formula	space group	case	functional	remark	result	experiment
hexagonal lanthanum sesquioxide(01-11) surface	P-3m1, #164	top layer O, then La, from the bulk band edges	DFT-r2SCAN	-	electron affinity 1.0 eV	La2O3 (P-3m1): electron affinity 1.9 eV
hafnon (hafnium(IV) silicate)	-	point defect Al_Si	DFT-HSE06	-	net spin moment (charge +1) 2 μB; net spin moment (charge 0) 1 μB; net spin moment (charge -1) 0 μB	-
alpha-aluminum(III) oxide	R-3c, #167	F_O-V_O	DFT-r2SCAN	-	binding energy (positive if they attract) (F_O(+1) + v_O(+2) → F_O–v_O(+3)) -0.72 eV; binding energy (positive if they attract) (F_O(+1) + v_O(+1) → F_O–v_O(+2)) -0.40 eV; binding energy (positive if they attract) (F_O(+1) + v_O(0) → F_O–v_O(+1)) 0.06 eV; binding energy (positive if they attract) (F_O(+1) + v_O(-1) → F_O–v_O(0)) 1.26 eV; binding energy (positive if they attract) (F_O(-1) + v_O(0) → F_O–v_O(-1)) 1.30 eV	-
wolframite-type scandium orthoniobate(010) surface	P2/c, #13	top layer 2 O, then Sc, from the bulk band edges	DFT-HSE06	-	electron affinity 2.9 eV	-
pyrochlore bismuth platinate(110) surface	-	top layer BiPtO3, then 2 O, from the bulk band edges	DFT-r2SCAN	-	ionization potential 5.2 eV	-
O6Rh2W	P42/mnm, #136	-	DFT-r2SCAN	-	nearest neighbours (W–O) 1.91 Å; nearest neighbours (Rh–O) 1.99 Å	-
delafossite copper scandium oxide(01-15) surface	R-3m, #166	top layer a half-occupied layer of ScO2, then Cu	DFT-r2SCAN	-	filled surface states above valence top 0.47 eV; empty surface states below conduction bottom 0.96 eV; tensile surface stress averaged over directions 0.9 N/m	-
monoclinic zirconium(IV) oxide	P21/c, #14	Mg_Zr-Y_Zr	PBE0	the host may rearrange around Mg_Zr–Y_Zr(+1)	transition level above valence band (+1/0) 1.11 eV	-
GaHf2(100) surface	I4/mcm, #140	top layer Hf, then Ga	DFT-r2SCAN	-	work function 3.1 eV	-
LaTi0.5Sc0.5O3	Pnma	random alloy	r2SCAN+U	-	mean nearest neighbour distances (Ti–O) 2.06 Å; mean nearest neighbour distances (Sc–O) 2.10 Å	-
β-trisilicon tetranitride	-	interstitial K diffusion, +1 charge state	RPA+ on HSE06's orbitals	this method missed its lab check	migration barrier (along [0 0 1]) 0.09 eV	-
scandium sesquitelluride (Sc2Te3)	C2/m, #12	(10-1) surface, top layer Sc2Te3, then Sc2Te3	r2SCAN+rVV10	-	tensile surface stress averaged over directions 0.8 N/m	-